Computed values

## Zr8Mo15O60(SO4) (Cm, #8)
rev-vdW-DF2 results
magnetization M: 0.0 Bohr magnetons per atom

## Fe4AlGe (C2/m, #12)
r2SCAN results
magnetization M: 1.7 Bohr magnetons per atom

## In4SeS5 (Imma, #74)
r2SCAN results
magnetization M: 0.0 Bohr magnetons per atom

## YZr26P27 (Fm-3m, #225)
r2SCAN results
magnetization M: 0.0 Bohr magnetons per atom